Simulation summary

At the PBEsol ΔSCF on r²SCAN+rVV10 geometries level, a C atom (bonded to O and Mo, and to 3 Ta of the surface; one of 4 alike) of intact adsorbed Mo(CO)6 on clean Ta(110) (0.81 nm⁻² coverage) (remark: not checked against measurements) shows a C 1s core-level shift (work function of the adsorbate-free surface added) with respect to C bound to O and Mo in gaseous molybdenum hexacarbonyl of -4.01 eV.

At the r2SCAN level, Cl on Te's site next to interstitial H in zinc-blende CdTe [F-43m] (charge 0, Cs symmetry, atom: the defect's H, with 2 Cd as neighbours) shows a bond angle θ(Cd-H-Cd) of 174 °.

According to r2SCAN, the Ga_As–Li_i center in zinc-blende GaAs (charge -1, atom: Li with 7 Ga at 2.43 to 2.94 Å and 3 As at 2.56 Å, part of the defect) has a QTAIM atomic charge of Li in the ground state of 0.84 e.

According to r²SCAN+rVV10 on rev-vdW-DF2 geometries, an ordered monolayer of the phosphonic acid C4H11O3P (R-PO(OH)2 → RPO3H* + ½ H2, R = butyl) on bare θ-TaN(0001), ending in Ta (3.84 molecules per nm², 2 per cell) (remark: not checked against measurements) has a bare-surface work function Φ_0 of 5.24 eV.

According to HSE06 on r²SCAN geometries, an O atom (bonded to 3 In and 1 Ga; 3.37 Å from the defect) at interstitial H (charge +1; as a hydroxyl; nearest metals In at 2.5 Å, Ga at 2.7 Å, In at 2.7 Å, In at 2.8 Å and Ga at 2.9 Å) in non-crystalline In-Ga oxide of metal composition In:Ga = 1:1 (remark: such values missed their lab check; a learned potential made the glass) has a ¹⁷O NMR quadrupolar coupling parameter C_Q of 2.32 MHz.

At the DD-PBE0 on HSE06 geometries level, the Al_La–V_O center in hexagonal La2O3 [P-3m1] (charge -1, spin 1/2, on the O site with 4 La at a mean 2.39 Å, about Cs symmetry, nucleus: La with 7 O at 2.36 to 2.77 Å, 4.01 Å from the atom with the most spin, mean of 2 alike) (remark: hardly checked against measurements for such a metal; the orbital term is left out, and may be large; the isotropic part lacks core polarization) shows a ¹³⁹La isotropic hyperfine coupling constant of 7.74 MHz and an axial component T of the ¹³⁹La A-tensor (A∥ = a_iso + 2T) of 0.25 MHz.

According to r²SCAN+rVV10, the reaction In-O + H2 → In-H + H-O of one molecule with one In-O bond in vitreous InGaZnO4 (one site picked for a low TS, d(In–O) = 2.09 Å, CN(attacked In) = 5 O, CN(leaving O) = 1 Zn + 2 In, angles to the bond at O = 93°, 132°) (remark: barely checked against measurements; a learned potential made the glass; other bonds change too; probably about 0.2 eV too low, to judge by coupled cluster on molecules; the search is unsure in glasses with a metal; reducing the cations instead may be far more favourable; includes a lasting rearrangement of the glass) has a reaction barrier measured from the free molecule and the empty glass of 0.54 eV.

At the HSE06 level, the Sn_Ga–F_i center in wurtzite GaN [P63mc] (charge +1, spin 1/2, about C1 symmetry, nucleus: Sn with 4 N at 2.05 to 2.07 Å and 1 F at 2.23 Å, part of the defect, 4.08 Å from the atom with the most spin) (remark: the isotropic part lacks core polarization) shows an isotropic ¹¹⁹Sn hyperfine coupling constant A_iso of 13.4 MHz and an anisotropic ¹¹⁹Sn hyperfine coupling constant b (A∥ = a + 2b) of -1.04 MHz.